Crystal & System & Method & Remark & Result \\
\hline
wurtzite AlN & pair made of a S dopant on a N site and a Li dopant on an Al site, charge +2, spin 3/2, about C3v symmetry & PBEsol on HSE06 geometries & the ground state is unsure & summed spin population Σρ(Al) 0.10 electrons; summed spin population Σρ(Li) 0.08 electrons; summed spin population Σρ(N) 2.60 electrons; summed spin population Σρ(S) 0.22 electrons \\
alpha-Al$_{2}$O$_{3}$ & pair made of H in an interstitial position and a Zn dopant on an Al site, charge -1, spin 1/2, about C3 symmetry & r²SCAN on HSE06 geometries & this charge is never the stable one & summed spin population Σρ(Al) 0.01 electrons; summed spin population Σρ(H) 0.62 electrons; summed spin population Σρ(O) 0.34 electrons; summed spin population Σρ(Zn) 0.03 electrons \\